Computed values

According to r2SCAN with HSE06 band edges, a substitutional Zr impurity at the La site (ZrLa) in La3ZnAlS7 (lanthanum zinc aluminum sulfide) (No. 173) (remark: further charges may be stable) has an unpaired-electron count n_unp at a net charge of +1 of 0.00 and an unpaired-electron count n_unp at a net charge of 0 of 1.

According to r2SCAN+rVV10 with HSE06 band edges, a substitutional N impurity at the O site (NO) in Te3SeO8 (No. 2) (on the 2i (0.24, 0.97, 0.43) site) has an unpaired-electron count n_unp at a net charge of +3 of 2, an unpaired-electron count n_unp at a net charge of +2 of 1, an unpaired-electron count n_unp at a net charge of +1 of 0.00 and an unpaired-electron count n_unp at a net charge of -1 of 0.00.

According to r2SCAN with HSE06 band edges, a substitutional Ce impurity at the Na site (CeNa) in Na2BeB2O5 (No. 15) has an unpaired-electron count n_unp at a net charge of +3 of 0.00, an unpaired-electron count n_unp at a net charge of +2 of 1, an unpaired-electron count n_unp at a net charge of +1 of 2, an unpaired-electron count n_unp at a net charge of 0 of 1, an unpaired-electron count n_unp at a net charge of -1 of 2 and an unpaired-electron count n_unp at a net charge of -2 of 1.

At the r2SCAN with HSE06 band edges level, a substitutional Cl impurity at the O site (ClO) in Y3ScO6 (yttrium scandium oxide) (No. 148) (at (0.03, 0.21, 0.4), Wyckoff 18f) shows an unpaired-electron count n_unp at a net charge of +1 of 0.00, an unpaired-electron count n_unp at a net charge of 0 of 1 and an unpaired-electron count n_unp at a net charge of -1 of 0.00.

According to r2SCAN with HSE06 band edges, a substitutional Nb impurity at the Zr site (NbZr) in Ruddlesden–Popper Ba3Zr2O7 (remark: further charges may be stable) has an unpaired-electron count n_unp at a net charge of +1 of 0.00 and an unpaired-electron count n_unp at a net charge of 0 of 1.

According to r2SCAN with HSE06 band edges, a vacancy on the Ca sublattice (VCa) in Ca6SnO8 (calcium tin oxide) (No. 225) (remark: further charges may be stable) has an unpaired-electron count n_unp at a net charge of +2 of 0.00, an unpaired-electron count n_unp at a net charge of -1 of 1 and an unpaired-electron count n_unp at a net charge of -2 of 0.00.

At the r2SCAN with HSE06 band edges level, a substitutional C impurity at the O site (CO) in Ge(SO3)2 (No. 14) (at (0.28, 0.17, 0.97) on a 4e lattice site) shows an unpaired-electron count n_unp at a net charge of +4 of 0.00, an unpaired-electron count n_unp at a net charge of +1 of 1, an unpaired-electron count n_unp at a net charge of 0 of 0.00, an unpaired-electron count n_unp at a net charge of -1 of 1 and an unpaired-electron count n_unp at a net charge of -2 of 0.00.

At the r2SCAN with HSE06 band edges level, B on Si's site in Ca3SiO (Pnma) shows an unpaired-electron count n_unp at a net charge of 0 of 1 and an unpaired-electron count n_unp at a net charge of -1 of 0.00.

According to r2SCAN with HSE06 band edges, a substitutional vanadium impurity at the Ta site in monoclinic rubidium tantalate (on the 4i (0.26, 0, 0.7) site) (remark: further charges may be stable) has an unpaired-electron count n_unp at a net charge of +3 of 1, an unpaired-electron count n_unp at a net charge of +1 of 1, an unpaired-electron count n_unp at a net charge of 0 of 0.00, an unpaired-electron count n_unp at a net charge of -1 of 1 and an unpaired-electron count n_unp at a net charge of -2 of 2.

According to r2SCAN with HSE06 band edges, the O self-interstitial (O(i)) in NaPr(SeO4)2 (No. 2) has an unpaired-electron count n_unp at a net charge of +2 of 0.00, an unpaired-electron count n_unp at a net charge of +1 of 1, an unpaired-electron count n_unp at a net charge of 0 of 0.00, an unpaired-electron count n_unp at a net charge of -1 of 1 and an unpaired-electron count n_unp at a net charge of -2 of 0.00.

At the r2SCAN+rVV10 with HSE06 band edges level, a substitutional Zr impurity at the Bi site (ZrBi) in alpha-Bi2O2(SeO3) (on the 8d position, fractional coordinates 0.11, 0.09, 0.47) (remark: further charges may be stable) shows an unpaired-electron count n_unp at a net charge of +1 of 0.00 and an unpaired-electron count n_unp at a net charge of 0 of 1.

According to r2SCAN+rVV10 with HSE06 band edges, Cd on Se's site in MgCdSe2 (R3m) (site 3a at 0 0 0.88) has an unpaired-electron count n_unp at a net charge of +2 of 0.00, an unpaired-electron count n_unp at a net charge of +1 of 1 and an unpaired-electron count n_unp at a net charge of 0 of 0.00.